DFT results

MgV5O10 in P1 | r²SCAN+U | formation energy per atom: -2.5 eV/atom
Fe3Ni8 in C2/m, (112) surface | r2SCAN meta-GGA | E_surf: 2.4 J/m^2
orthorhombic tetraarsenic trisulfide in Pnma | HSE06+D3 | formation energy per atom: -0.1 eV/atom
tetragonal FeBa3SbO7 in I4mm | r2SCAN meta-GGA | shear modulus G: 55 GPa | Young's modulus (Y): 140 GPa